Within r2SCAN+rVV10, amorphous Si77Sr23 oxynitride with 73% N (remark: a learned potential made the glass) is found to have a density of 3.337 g/cm³, a Young's modulus of 135 GPa, a mean coordination of the cations of 4.66, a mean bond length of 2.059 Å and a formation energy of -1.67 eV/atom.
glassy Ta₂O₅–Ga₂O₃ (52 mol% Ta₂O₅, 48 mol% Ga₂O₃) was studied in r2SCAN+rVV10 (remark: a learned potential made the glass), where its density equals 6.524 g/cm³, its Young's modulus equals 90.5 GPa, its mean coordination of the cations equals 5.07, its mean bond length equals 1.927 Å and its formation energy equals -2.60 eV/atom.
glassy ZrO₂–La₂O₃ (73.4 mol% ZrO₂, 26.6 mol% La₂O₃) was studied in r2SCAN+rVV10 (remark: a learned potential made the glass), where its density equals 5.786 g/cm³, its Young's modulus equals 105 GPa, its mean coordination of the cations equals 6.59, its mean bond length equals 2.291 Å and its formation energy equals -3.72 eV/atom.
Within r2SCAN+rVV10, glassy Sb₄₈Te₂₉Se₂₃ (at.%) (remark: a learned potential made the glass) is found to have a density of 5.712 g/cm³, a Young's modulus of 22.3 GPa, a mean coordination of 2.67, a mean bond length of 2.812 Å and a formation energy of -0.0553 eV/atom.
Within r2SCAN+rVV10, glassy Si₀.₇₉Sr₀.₂₁O₁.₃₂N₀.₃₁ (remark: a learned potential made the glass) is found to have a density of 2.984 g/cm³, a Young's modulus of 86.7 GPa, a mean coordination of the cations of 4.57, a mean bond length of 1.949 Å and a formation energy of -2.66 eV/atom.
Within r2SCAN+rVV10, amorphous Ta41Y34Hf25 oxide (remark: a learned potential made the glass) is found to have a density of 7.514 g/cm³, a Young's modulus of 107 GPa, a mean coordination of the cations of 6.22, a mean bond length of 2.128 Å and a formation energy of -3.49 eV/atom.
glassy Si₀.₆₅Al₀.₂₉Y₀.₀₆O₁.₆₇N₀.₁₁ was studied in a learned potential, where its density equals 2.586 g/cm³, its number density equals 72.48 atoms/nm³ and its mean coordination of the cations equals 4.197.
glassy Si₃₃Te₆₇ (at.%) was studied in r2SCAN+rVV10 (remark: a learned potential made the glass), where its density equals 4.340 g/cm³, its Young's modulus equals 16.5 GPa, its mean coordination equals 2.67, its mean bond length equals 2.542 Å and its formation energy equals 0.0188 eV/atom.